Calculated properties

r2SCAN on HSE06 geometries predicts that Ca incorporated on the Hf sublattice complexed with Ta incorporated on the Hf sublattice (CaHf–TaHf) in m-HfO<sub>2</sub> (charge 0, spin 1/2, about C1 symmetry, nucleus: Hf with 7 O at 2.03 to 2.23 Å, 3.2 Å from the atom with the most spin) (remark: this charge is never the stable one; the isotropic part lacks core polarization) has a ¹⁷⁷Hf Fermi contact hyperfine interaction of -6.77 MHz and a ¹⁷⁷Hf anisotropic hyperfine parameter b (A∥ = a + 2b) of -0.29 MHz.